formula & system & functional & remark & total electron-impact ionization cross section at 100 eV [Å²] & total electron-impact ionization cross section at 200 eV [Å²] & total electron-impact ionization cross section at 500 eV [Å²] & total electron-impact ionization cross section at 1000 eV [Å²] \\
\hline
gaseous LaFCl2 & name: dichlorofluorolanthanum & binary-encounter-Bethe (BEB) theory on Hartree-Fock orbitals with an ωB97M-V threshold & not checked against measurements; Hartree-Fock's electronic state may differ from DFT's & 11.5 & 9.18 & 5.42 & 3.29 \\
gaseous ScHCl2 & name: dichlorohydridoscandium & binary-encounter-Bethe (BEB) theory on Hartree-Fock orbitals with an ωB97M-V threshold & not checked against measurements; Hartree-Fock's electronic state may differ from DFT's & 9.58 & 7.43 & 4.29 & 2.58 \\
gaseous GaBr3 & name: gallium tribromide & binary-encounter-Bethe (BEB) theory on Hartree-Fock orbitals with an ωB97M-V threshold & not checked against measurements & 13.0 & 9.99 & 5.83 & 3.56 \\
gaseous TaF4(OSiMe3) & name: tetrafluoro(trimethylsiloxo)tantalum & binary-encounter-Bethe (BEB) theory on Hartree-Fock orbitals with an ωB97M-V threshold & not checked against measurements; Hartree-Fock's electronic state may differ from DFT's & 18.6 & 15.9 & 9.98 & 6.22 \\
gaseous GeCl4(NHMe2) & name: tetrachloro(dimethylamine)germanium & binary-encounter-Bethe (BEB) theory on Hartree-Fock orbitals with an ωB97M-V threshold & not checked against measurements & 21.9 & 17.1 & 9.90 & 5.96 \\
gaseous SnCl3(NSi2H6) & name: trichloro(disilylamido)tin & binary-encounter-Bethe (BEB) theory on Hartree-Fock orbitals with an ωB97M-V threshold & not checked against measurements & 20.3 & 15.6 & 8.87 & 5.31 \\
gaseous NbCl5 & name: niobium pentachloride & binary-encounter-Bethe (BEB) theory on Hartree-Fock orbitals with an ωB97M-V threshold & not checked against measurements; Hartree-Fock's electronic state may differ from DFT's & 17.7 & 13.9 & 8.07 & 4.86 \\
gaseous ZrClBr3 & name: tribromochlorozirconium & binary-encounter-Bethe (BEB) theory on Hartree-Fock orbitals with an ωB97M-V threshold & not checked against measurements; Hartree-Fock's electronic state may differ from DFT's & 16.7 & 12.7 & 7.25 & 4.34 \\
gaseous AlMe2Cl & name: chlorodimethylaluminium (DMAC) & binary-encounter-Bethe (BEB) theory on Hartree-Fock orbitals with an ωB97M-V threshold & not checked against measurements & 11.4 & 8.78 & 5.01 & 3.00 \\
gaseous In(SiCl3)Cl2 & name: dichloro(trichlorosilyl)indium & binary-encounter-Bethe (BEB) theory on Hartree-Fock orbitals with an ωB97M-V threshold & not checked against measurements & 19.7 & 15.6 & 9.16 & 5.56 \\
gaseous GaH3(C2H4) & name: (ethylene)trihydridogallium & binary-encounter-Bethe (BEB) theory on Hartree-Fock orbitals with an ωB97M-V threshold & not checked against measurements & 9.15 & 7.26 & 4.38 & 2.73 \\
gaseous SiMe4 & name: tetramethylsilane & binary-encounter-Bethe (BEB) theory on Hartree-Fock orbitals with an ωB97M-V threshold & not checked against measurements & 14.9 & 11.5 & 6.63 & 3.98 \\
gaseous TiCl4(PH3) & name: tetrachloro(phosphine)titanium & binary-encounter-Bethe (BEB) theory on Hartree-Fock orbitals with an ωB97M-V threshold & not checked against measurements; Hartree-Fock's electronic state may differ from DFT's & 18.6 & 14.4 & 8.33 & 5.01 \\
gaseous SbO2 & name: antimony dioxide & binary-encounter-Bethe (BEB) theory on Hartree-Fock orbitals with an ωB97M-V threshold & not checked against measurements & 5.96 & 4.91 & 2.98 & 1.83 \\
gaseous Al(nPr)Cl2 & name: dichloro(propyl)aluminium & binary-encounter-Bethe (BEB) theory on Hartree-Fock orbitals with an ωB97M-V threshold & not checked against measurements & 15.9 & 12.4 & 7.12 & 4.28 \\
gaseous Zn(SiCl3)Cl & name: chloro(trichlorosilyl)zinc & binary-encounter-Bethe (BEB) theory on Hartree-Fock orbitals with an ωB97M-V threshold & not checked against measurements & 16.4 & 13.0 & 7.72 & 4.75 \\